{"compound": "orthorhombic AlB2N3", "space_group": "Amm2, #38", "system": "at p = 3 GPa", "method": "rev-vdW-DF2", "a-axis lattice constant [angstrom]": 5.954, "b [angstrom]": 2.666, "length of lattice vector c [angstrom]": 14.36, "crystallographic density Dx [g/cm^3]": 2.641, "avg. NN distance rNN [angstrom]": 1.492, "minimum first-shell coordination distance d_min of Al [angstrom]": 1.722}
{"compound": "monoclinic Nb3W3C5", "space_group": "Cm, #8", "method": "PBE", "mean atomic volume [Å3/atom]": 12}